trigonal AsSCl (space group P3m1, #156) | rev-vdW-DF2 (remark: doubtful) | phonon thermal conductivity along the c-axis at room temperature: 1.242 W m⁻¹ K⁻¹
PtNi (space group R-3m), +0.5% biaxial strain in the (11-20) plane | r2SCAN | lowest q = 0 optical phonon frequency ν_opt (minus sign if imaginary): 127.0 cm-1
orthorhombic Al4PtRu3 (space group Pmmm, #47) | WC | density of states within about 0.2 eV of the Fermi energy: 0.547 states/eV per atom
tetragonal Ga2CuCaGe (space group I4mm, #107) | MACE-MPA-0 (machine-learned potential) | E_f: -0.41 eV/atom
hexagonal Ti2MgC (space group P63/mmc, #194) | r2SCAN | phonon-induced electrical resistivity parallel to the basal plane at room temperature: 15.70 micro-ohm cm | phonon contribution to the c-axis resistivity at room temperature: 45.12 micro-ohm cm | EPC constant λ: 0.260 | mean free path of electrons at room temperature: 7.605 nm
cubic AlPt4Ba (space group F-43m, #216) | HSE06 | E_f: -0.56 eV/atom
tetragonal Zn2MgS3 (space group I-4m2, #119), at 2 GPa | HSE06 | theoretical bandgap: 3.80 eV
B2 ZnY, at 2 GPa | LDA+SOC | density of states within about 0.2 eV of the Fermi energy: 1.186 states/eV per atom | average Fermi velocity: 2.721 10⁵ m/s